{"compound": "Nb3Ru5B2", "space_group": "P4/mbm", "system": "neutral Nb-on-Ru antisite (4-fold site), 40-atom cell, from the pure elements", "method": "HSE", "remark": "doubtful: it includes the strain energy of another functional's geometry", "formation energy [eV]": 2.43}
{"compound": "MoW₃Nb₃Ta", "space_group": "#160", "system": "neutral niobium-on-tungsten antisite (Nb_W) (next to 1 Mo, 4 Nb, 3 Ta and 6 W), 32-atom supercell, referenced to the pure elements", "method": "MS-B86bl", "remark": "doubtful: it includes the strain energy of another functional's geometry", "formation energy [eV]": 0.09}
{"compound": "Ti10CuSb5", "space_group": "C2", "system": "neutral O interstitial, 32-atom cell, from the pure elements", "method": "SevenNet-l3i5 (machine-learned potential)", "formation energy [eV]": -3.83}
{"compound": "Rh₃ScC", "space_group": "#221", "system": "neutral interstitial boron (Bᵢ), 35-atom supercell, referenced to the pure elements", "method": "TM", "remark": "doubtful: it includes the strain energy of another functional's geometry", "formation energy [eV]": 1.87}
{"compound": "SnZnCa₂", "space_group": "#123", "system": "neutral tin-on-zinc antisite (Sn_Zn), 32-atom supercell, referenced to the pure elements", "method": "rev-vdW-DF2", "formation energy [eV]": -0.41}
{"compound": "Ga3Al5N7As", "space_group": "Cm", "system": "neutral N vacancy (site 6 of 7), 32-atom cell, from the pure elements", "method": "LDA", "remark": "doubtful: it includes the strain energy of another functional's geometry", "formation energy [eV]": 4.71}
{"compound": "In₂AgNaTe₄", "space_group": "#82", "system": "neutral sodium vacancy (V_Na), 32-atom supercell, referenced to the pure elements", "method": "GGA-PBEsol", "formation energy [eV]": 2.19}
{"compound": "Al₃Au₇La₂", "space_group": "#10", "system": "neutral gold vacancy (V_Au) (site 5 of 5), 24-atom supercell, referenced to the pure elements", "method": "mBEEF", "remark": "doubtful: it includes the strain energy of another functional's geometry", "formation energy [eV]": 1.41}
{"compound": "NiYB₄", "space_group": "#139", "system": "neutral yttrium vacancy (V_Y) (site 2 of 2), 24-atom supercell, referenced to the pure elements", "method": "r²SCAN", "formation energy [eV]": 5.16}
{"compound": "HgZn7S8", "space_group": "Cm", "system": "neutral Zn vacancy (site 4 of 7), 32-atom cell, from the pure elements", "method": "r2SCAN+D3(BJ)-ATM+SOC", "remark": "doubtful: it includes the strain energy of another functional's geometry", "formation energy [eV]": 4.61}
{"compound": "AlV₈Nb₃", "space_group": "#156", "system": "neutral aluminum-on-niobium antisite (Al_Nb) (next to 1 Al, 3 Nb and 12 V), 36-atom supercell, referenced to the pure elements", "method": "PET-OMat-S (machine-learned potential)", "formation energy [eV]": 0.37}
{"compound": "GaZnTiHf", "space_group": "#119", "system": "neutral titanium-on-gallium antisite (Ti_Ga), 32-atom supercell, referenced to the pure elements", "method": "HSE", "remark": "doubtful: it includes the strain energy of another functional's geometry", "formation energy [eV]": 1.76}